[LDA] YScTa2O8 in P2, +1.5% biaxial strain in the (001) plane, other dimensions held: calculated E_g^dir = 4.121 eV
[MACE-MPA-0 (machine-learned potential)] InGaNAs in P3m1, -1% biaxial strain in the (11-20) plane: elastic strain energy = 1.486 meV/atom, direction-averaged in-plane stress σ_ip (positive for tension) = -1.231 GPa
[HSE06@PBE] monoclinic Be3ZnO3Se in Pm, #6, ε_[100] = +1.5%, uniaxial: calculated band gap E_g = 1.20 eV
[PBE0] CuPt-ordered InGaP2 in R3m: calculated band gap E_g = 2.21 eV; vs lab value: band gap = 1.8 eV (CuPt-ordered, 298 K, approximate, spontaneously ordered sample)
[PET-OMat-S (machine-learned potential)] Nb8C5N in Cmmm, -0.5% biaxial strain in the (010) plane: atomic volume = 12.6 Å³/atom
[PBE] tetragonal LaCuHf2O6 in P4/mmm, #123: C33 = 315.7 GPa, C44 = 24.54 GPa, Poisson's ratio from the Hill-averaged bulk and shear moduli = 0.354, longitudinal wave velocity of the polycrystalline aggregate = 5.499 km s⁻¹, transverse elastic wave velocity in the polycrystal = 2.612 km s⁻¹, Debye temperature (elastic) = 364.7 K
[SevenNet-0 (machine-learned potential)] rhombohedral Sn2GeSi4 in R3m, #160: polycrystalline shear modulus in the Voigt-Reuss-Hill approximation = 16.84 GPa, polycrystalline Young's modulus (Hill) = 46.16 GPa, C11 = 85.42 GPa, C12 = 43.94 GPa, C13 = 46.61 GPa, C33 = 88.55 GPa
[PBEsol] orthorhombic tantalum pentoxide in Pmmn, #59, uniaxial [001] strain of -1.5%, laterally clamped: directionally averaged hole effective mass (harmonic mean) = 2.067 m_0
[LDA] B2 IrAl in Pm-3m, #221 (remark: doubtful): mean density of states in a window of roughly ±0.2 eV centred on E_F = 0.261 states/eV per atom
[HSE06] cubic Ba2ZrTiO6 in Fm-3m, #225: calculated E_g^dir = 3.802 eV
[WC] cubic RbHgF3 in Pm-3m, #221, +1% (001) biaxial strain: calculated band gap E_g = 0.37 eV
[PW91] orthorhombic CoCuGe2 in Pmn21, #31, +1% (100) biaxial strain: mean density of states in a window of roughly ±0.2 eV centred on E_F = 0.399 states/eV per atom
[PET-OMAD-S+D3(BJ) (machine-learned potential)] orthorhombic InGa3NAs3 in Pmm2, #25: K_0 = 81 GPa
[PBEsol] iron(II) sulfide, free-standing 2D crystal, uniaxial strain of -1.5% in the sheet plane, transverse to the shortest primitive vector: nearest-neighbor distance averaged over all atoms = 2.149 Å, geometric thickness (center to center of the outermost atoms) = 2.451 Å, shortest S–neighbor distance in the first coordination shell = 2.149 Å, distance from sulfur to the furthest atom in its first coordination sphere = 2.161 Å, transverse in-plane strain ε_trans = 0.982 %
[PBE] rhombohedral Mg4Sn2SiGeO12 in R3, #146 (remark: doubtful): directionally averaged hole effective mass (harmonic mean) = 2.468 m_0
[r²SCAN] trigonal LaLuSc2O6 in P-3m1, #164, +0.5% (0001) biaxial strain: directionally averaged hole effective mass (harmonic mean) = 2.049 m_0, elastic strain energy = 0.400 meV/atom, direction-averaged in-plane stress σ_ip (positive for tension) = 1.213 GPa
[SCAN] β-silicon nitride, initial space group P63/m (remark: doubtful: it includes the strain energy of another functional's geometry): energy relative to the P31c phase = -3.28 meV/atom
[PBEsol] orthorhombic In2TeS in Ima2, #46, ε_[100] = -1%, uniaxial: elastic strain energy = 0.586 meV/atom, longitudinal stress in uniaxial tension (+) or compression (−) = -0.652 GPa
[r²SCAN] monoclinic Sn2Ge3Si3 in Pm, #6, -2.4% (001) biaxial strain: atomic volume = 23.7 Å³/atom
[revPBE] tetragonal In2PAs in P-4m2, #115, +3% (001) biaxial strain: minimum optical phonon frequency ω_min at the Γ point (imaginary modes negative) = 61.03 cm-1
[PBE] HInO2 in Pmn21, -3.6% biaxial strain in the (001) plane, other dimensions held: elastic strain energy = 26.44 meV/atom, direction-averaged in-plane stress σ_ip (positive for tension) = -11.78 GPa
[HSE06@PBE] rhombohedral Li2TaNbO6 in R-3, #148, ε_[0001] = -2.4%, uniaxial: calculated band gap E_g = 4.81 eV
[PBE] TaNb2Ni3 in Pmma: lattice parameter a = 13.27 Å, lattice parameter b = 2.762 Å, cell length c = 4.707 Å
[EAM (force field)] orthorhombic FeCoNi in Amm2, #38, -1.5% (001) biaxial strain: atomic volume = 11.0 Å³/atom